Calculated properties

[DFT-PBEsol] GaSb (F-43m), under a constant hydrostatic pressure of 8 GPa, in shear on (111) along [11-2], other stresses relaxed, stress and strain counted from the hydrostatic state (remark: not checked against measurements): theoretical shear strength at the first true-stress peak = 2.34 GPa, engineering shear strain γ at the ideal shear strength = 17.5 %
[PBEsol ΔSCF on r²SCAN+rVV10 geometries] bare Ta(110) surface, Xe atom (no bond to the surface) of reacted XeF2 (split into Xe (with no bond to the surface) and 2 × F (on Ta)), adsorption density 0.81 nm⁻² (remark: not checked against measurements; other products may be lower): work-function-corrected Xe 3d5/2 binding energy shift vs. Xe with 2 bonded F neighbours in XeF2 vapour (Φ of the adsorbate-free surface added) = -4.34 eV
[r²SCAN+rVV10] α-cristobalite SiO2(101) with 4.9 single silanols per nm², band of the bend of OH bonded to Ir and Si (one mode per cell) at the reacting site after the step O-H* + Ir(EtCp)(cod) → O-Ir(cod)* + EtCpH (cod = 1,5-cyclooctadiene), 1.6 nm² cell (remark: not checked against measurements; the product may have lower forms): IIR per cell (E ⊥ surface) = 49 km/mol
[binary-encounter-Bethe (BEB) theory on G0W0 levels//ωB97X-D3(BJ)] gaseous Mg(OH)(Me-amd), name: (N,N'-dimethylacetamidinato)(hydroxo)magnesium (remark: not checked against measurements): electron energy at which the ionization cross section peaks = 74 eV
[r²SCAN with half a core hole] amorphous In-Ga-Zn oxide (In:Ga:Zn = 2:3:1), O atom (neighbours Ga at 1.85 Å (which has 4 O), In at 2.10 Å (6 O), In at 2.12 Å (5 O)), defect-free, quenched sample 4, 1 eV broadening, energy scale calibrated to ZnO's measured peak (remark: not checked against measurements; a learned potential made the glass): O K-edge σ_abs at peak 1 of 3 = 0.71 Mb, O K-edge XANES peak height (absolute cross section, 2nd of 3 peaks) = 1.01 Mb, photoabsorption cross-section σ at the 3rd of 3 O K-edge peaks = 0.41 Mb
[DFT-HSE06] interstitial Si near the interface of HfO2/SiO2 on Si(001), 2.6 Å into the amorphous SiO2 from interface 1, the upper (001) face of Si against SiO2, bonded to 2 O at charge +2, bonded to 1 O + 2 Si at charge -2 (remark: one site in one model; the defect moves or rebonds away from this site): net spin moment of the cell at charge -1 = 1 Bohr magnetons, d_min of the Si atom (bond to O, q = -1) = 1.635 Å, intrinsic atomic orbital (IAO) partial charge of Si in charge state -1 = 0.36 e, Hirshfeld spin population of the most spin-polarized atom, Si, charge state -1 = 0.59 Bohr magnetons
[rev-vdW-DF2] the reaction SiClI* → SiCl* + I* on Si-terminated HfSi(210) (axes b < c < a) (remark: not checked against measurements): reaction energy relative to isolated adsorbed species, without coadsorbate interactions = -0.13 eV
[r²SCAN+rVV10 on rev-vdW-DF2 geometries] bare Au(111), ordered monolayer of C6H6O (R-OH → RO* + ½ H2, R = phenyl), 3.92 molecules per nm², 2 per cell (remark: not checked against measurements; without the herringbone reconstruction): reaction energy per molecule relative to the uncoated surface and gas-phase molecules (negative = favorable) = 0.37 eV, substrate work function before coating = 5.30 eV
[DFT-r2SCAN] Si atom occupying an Ru site in amorphous Ru50Ti50, averaged over sites (remark: not checked against measurements; a learned potential made the glass): substitutional formation energy referenced to bulk Si and bulk Ru = -0.97 eV
[HSE06 on r²SCAN geometries] amorphous In-Ga-Zn oxide (In:Ga:Zn = 4:1:1), In atom (bonded to 5 O; 3.59 Å from the defect) at an O vacancy with one H 2.9 Å away (charge -1; as H on metal; the missing O was bonded to 3 In and 1 Zn; the metals nearest to the vacant site are In at 1.9 Å, In at 2.1 Å, Zn at 2.2 Å, In at 2.2 Å and In at 3.6 Å) (remark: such values missed their lab check, which had only other elements; a learned potential made the glass; it may ionize in a larger cell; metals trap two of the electrons, and in HSE06 such forms are almost never as stable as charge +1): QCC C_Q for In-115 = 95 MHz
[DFT-HSE06] rutile MgF2 (P42/mnm), interstitial W (remark: a lower state may be missing; spin-orbit coupling matters here, and is left out; less sure for a partly filled d or f shell; an unsure finite-size correction; the carriers may be the host's own; a charge may not be stable; the host's gap may be too narrow; this method missed its lab check): E(4+/5+) - E_VBM = 1.43 eV, E_CBM - E(4+/5+) = 8.04 eV
[transition-state theory on RPBE with PBEsol's prefactor] individual Al atom on the (10-10) surface of Ru (remark: the same calculation in r2SCAN+rVV10 missed its lab check on barriers; the program warned about an electronic state; the slab's magnetism may be an artefact): k_hop,2 per path, second-easiest direction (T = 25 °C) = 0.00015 s⁻¹, k_hop,2 per path, second-easiest direction (T = 100 °C) = 0.31 s⁻¹, k_hop,2 per path, second-easiest direction (T = 250 °C) = 1800 s⁻¹, k_hop,2 per path, second-easiest direction (T = 400 °C) = 220000 s⁻¹
[PBE0-D3(BJ)/SMD//B3LYP-D4] the aqueous reaction HF + GeH(OH)(SiH3)2 → H2O + GeHF(SiH3)2, undissociated molecules at 1 mol/L in pure water, no explicit solvent (remark: checked against only a few measurements; the continuum hydrates HF too weakly): Gibbs free energy of reaction at 25 °C = -28.9 kJ mol⁻¹
[r²SCAN-D4//ωB97X-D3(BJ)] gas-phase dissociation Ti(NHtBu)(OMe)3 → Ti(OMe)3 + NHtBu (remark: not checked against measurements): bond dissociation energy at 0 K = 3.32 eV
[r²SCAN on HSE06 geometries] wurtzite AlN (P6_3mc, no. 186), Be_{Al}–V_{N} pair, charge +1, spin 1/2, about Cs symmetry, nucleus: Al with 4 N at 1.88 to 1.91 Å, 3.0 Å from the atom with the most spin, mean of 2 alike: integrated spin magnetization in the atom's Voronoi volume = 0.005 electrons
[DD-PBE0 on HSE06 geometries] hafnon (HfSiO4), Mn_{Hf} center, charge +1, spin 2, about Cs symmetry, nucleus: Hf with 8 O at 2.06 to 2.38 Å, 3.9 Å from the atom with the most spin (remark: hardly checked against measurements for such a metal; the ground state is unsure; the isotropic part lacks core polarization): ¹⁷⁷Hf isotropic hyperfine parameter a_iso = -3.40 MHz, axial part (A∥ − A_iso)/2 of the ¹⁷⁷Hf hyperfine tensor = -0.05 MHz
[RPBE at r²SCAN's lattice] alpha-quartz GeO2 (P3121), vacancy of Ge next to interstitial H, charge -3, C1 symmetry, local vibrational mode: the 2nd highest of 3, a bend or wag of H across its bond to O: ω_harm (72-site cell, 1 k-point) = 1294 1/cm
[r²SCAN with half a core hole] amorphous indium gallium zinc oxide with an atomic ratio of In:Ga:Zn = 1:3:6, O atom (neighbours Ga at 1.94 Å (which has 5 O), Zn at 2.04 Å (4 O), Zn at 2.19 Å (4 O), Zn at 2.22 Å (5 O)), pristine, quenched model 5, 1 eV broadening, energies calibrated against the measured ZnO peak (remark: such values missed their lab check; a learned potential made the glass): O K-edge absorption onset at a cross section of 0.25 Mb = 531.44 eV, O K-edge XAS centroid (528–548 eV) = 538.56 eV, O K-edge XANES peak energy (peak 1 of 3) = 534.0 eV, position of the 2nd of 3 oxygen K-edge absorption peaks = 537.6 eV, position of the 3rd of 3 oxygen K-edge X-ray absorption peaks = 545.5 eV
[DFT-r2SCAN] non-crystalline Ga-Zn oxide of metal composition Ga:Zn = 1:1, Zn atom (bonded to 5 O; 3.50 Å from the defect) at an O vacancy (charge +2; the missing O was bonded to 1 Ga and 3 Zn; nearest metals Ga at 2.1 Å, Zn at 2.7 Å, Zn at 2.8 Å, Zn at 2.9 Å and Ga at 3.2 Å) (remark: such values missed their lab check; a learned potential made the glass; includes a lasting rearrangement of the glass): ⁶⁷Zn NMR quadrupolar coupling parameter C_Q = 34.4 MHz, electric-field-gradient (EFG) asymmetry η = 0.85
[transition-state theory on r²SCAN+rVV10 with RPBE's prefactor] a single Hf adatom at an A step (with a square microfacet) of Co(0001) (remark: this method missed its lab check on barriers): Γ_hop per path on the terrace at 25 °C = 6.7e+09 s⁻¹, Γ_hop per path on the terrace at 100 °C = 2e+10 s⁻¹, Γ_hop per path on the terrace at 250 °C = 6.9e+10 s⁻¹
[optB88-vdW//rev-vdW-DF2] the reaction TaH(NH2)Cp2* → Ta(NH2)Cp2* + H* on N-terminated ε-TaN(10-11) (remark: this method puts whole depositions too far uphill; an adsorbate's ring lies on the surface, and has nearly left its metal): reaction energy relative to isolated adsorbed species, without coadsorbate interactions = -0.67 eV
[HSE06 on r²SCAN geometries] amorphous In-Ga oxide (In:Ga = 1:2), O atom (of a hydroxyl; neighbours Ga at 1.96 Å (which has 5 O), In at 2.23 Å (6 O); H at 0.971 Å; 0.97 Å from the defect) at interstitial H (charge +1; as a hydroxyl; nearest metals Ga at 2.5 Å, Ga at 2.7 Å, Ga at 2.7 Å, In at 2.7 Å and Ga at 3.3 Å) (remark: such values missed their lab check; a learned potential made the glass; the sign means little, as η is near 1): electric quadrupole coupling constant C_Q of the O-17 nucleus = -6.92 MHz, electric-field-gradient (EFG) asymmetry η = 1
[RPBE//rev-vdW-DF2] the reaction WOCl4* → WCl4* + O* on Si-terminated tetragonal WSi2(112) precovered with 3.2 N(CH3)2 per nm², 1.24 nm² cell (remark: the barrier may be far too high, as the path may not begin at the reactant's lowest pose; the surface itself rearranges; the path may rise further; any barrier to entering the layer is left out; only an estimate, as no saddle converged): transition-state energy referenced to the vapour-phase reactant = 1.24 eV
[LAK on r²SCAN geometries] amorphous In-Ga oxide (In:Ga = 1:1), Ga atom (bonded to 5 O; 3.48 Å from the defect) at an O vacancy with one H 2.1 Å away (charge -1; as H on metal; the missing O was bonded to 1 In and 2 Ga; the metals nearest to the vacant site are Ga at 1.4 Å, In at 1.7 Å, Ga at 2.5 Å, Ga at 3.4 Å and Ga at 3.4 Å) (remark: such values missed their lab check; a learned potential made the glass; the structure isn't a minimum in HSE06; metals trap two of the electrons, and in HSE06 such forms are almost never as stable as charge +1): nuclear quadrupole coupling constant C_Q of ⁷¹Ga = 24.6 MHz